compound & symmetry & case & theory & remark & result \\
\hline
V₀.₇₅Ir₀.₂₅O₂ & Pmma & random solid solution & r²SCAN+U & The cell didn't keep the structure that is given, since the atoms of one kind of site moved 0.10 Å together, so its values are those of a distorted form & energy of mixing 13.8 meV atom⁻¹; mixing enthalpy interaction parameter 0.221 eV per shared site; net spin magnetic moment per atom 0.25 μ_B/atom; density 6.50 g/cm^3; relative volume deviation from Vegard's law 0.3 % \\
Ti2.25V0.75B4 & Immm & random alloy & r2SCAN & - & energy of mixing -3.5 meV atom⁻¹; mixing enthalpy interaction parameter -0.044 eV per shared site; density 4.81 g/cm^3; relative volume deviation from Vegard's law -0.2 % \\